First-principles data

With r2SCAN+rVV10 shifted to the HSE06 gap, we obtain for ScLiCsBr₅ (space group No. 15) a RI at 589 nm (24° from the c axis) of 1.85, an index of refraction at 589 nm along a principal axis tilted 43° from a of 1.86 and an index of refraction along b at a wavelength of 589 nm of 1.86.
Calculations on Pa₂Pd₂PbS₆ (space group No. 2) with r2SCAN meta-GGA yield a formation energy relative to the convex hull of 33 meV atom⁻¹, a cohesive energy per atom of 5.03 eV atom⁻¹, a theoretical density of 6.72 g/cm³ and a heat of formation with spin-orbit effects included of -1.239 eV atom⁻¹.